1. ditantalum carbide (Ta2C) (space group No. 164), Be-for-Ta substitution (Be_Ta): r2SCAN meta-GGA Bader charge of Be 1.27 e, magnetic moment of Be 0 μB, relaxation volume -4.3 Å³, shortest Be-C distance 2.12 Å
2. osmium (Os) (space group No. 194), substitutional Be dopant (Be_Os): r2SCAN meta-GGA Bader charge of Be 1.57 e, magnetic moment of Be 0 μB, relaxation volume -2.8 Å³, shortest Be-Os distance 2.67 Å
3. W2N (space group I41/amd), Be migration by the interstitial mechanism: r2SCAN meta-GGA Bader charge of Be (at the transition state) 1.20 e, magnetic moment of Be (at the transition state) 0 μB, relaxation volume (at the transition state) 15.4 Å³, shortest Be-N distance (at the transition state) 1.61 Å